First-principles data

evGW0@r2SCAN run on As5P3Zn4 in #1 finished: theoretical band-gap energy = 2.02 eV
MACE-MPA-0 (machine-learned potential) run on Ge2N4Sn in #122, neutral Sn on the Ge site, 28-atom cell, from the pure elements finished: ΔE_f = 0.85 eV
DFT-HSE06 run on Ca2HfPbO6 in P21/c, (010) surface, 5.8 Å film finished: electron affinity χ = 3.23 eV
DFT-HSE06 run on NiAuAgIn2 in P3m1, (11-20) surface, 6.6 Å film finished: theoretical band-gap energy = 0.00 eV
HLE17 run on At2Pb in #166, two-dimensional crystal, 2 layers finished: ionization potential = 7.21 eV
DFT-PBEsol run on O5RuW in #38, N-for-O substitution (next to 1 Ru and 2 W), under -0.75% of biaxial strain in the (100) plane (on the ordered crystal's own axes), 5% N finished: a = 3.738 Å, b = 3.880 Å, lattice parameter c = 12.20 Å, average distance from the dopant site to its 3 nearest neighbors = 1.961 Å, relative variation of the volume per atom = 0.050 %
DFT-r2SCAN run on NaRhS2 in #164 finished: a = 3.600 Å, lattice parameter c = 6.336 Å, crystal density = 4.436 g/cm^3, average nearest-neighbor distance = 2.516 Å, smallest interatomic separation = 2.401 Å
DFT-HSE06 run on hexagonal tungsten disilicide, Au-for-W substitution, 1 in 9 (remark: doubtful: it includes the strain energy of another functional's geometry) finished: ΔE_sub = 4.66 eV
r2SCAN+D3(BJ) run on MgSe2 in #58, neutral interstitial Mg, 24-atom cell, Se-rich finished: ΔE_f = 2.53 eV
rMS-RPBEl run on C2HfTa3 in #164 finished: DOS within ~0.4 eV of E_F = 0.506 states/eV per atom
DFT-PBEsol run on CrSbS3 in Pnma, (001) surface, 6.3 Å film finished: net magnetization = 0.60 Bohr magnetons per atom
DFT-r2SCAN run on FeNi5PdPt in #38, Au-for-Pt substitution, 1 in 4 finished: DOS within ~0.4 eV of E_F = 0.903 states/eV per atom, net spin magnetisation per cell = 30.13 μB, highest spin moment of any atom = 3.285 μB
DFT-PBEsol run on LaPtPdIn, (10-10) film, about 8 Å thick finished: work function φ = 3.53 eV
r2SCAN+rVV10 run on GeMn2Ta in #225, (110) face, 4.2 Å film finished: work function φ = 4.43 eV
HSE12s run on InGa2 in Fd-3m (remark: doubtful) finished: DOS within ~0.4 eV of E_F = 0.443 states/eV per atom
MACE-MPA-0+D3(BJ) (machine-learned potential) run on niobium oxide dibromide in #5 finished: average volume per atom = 22.8 Å³/atom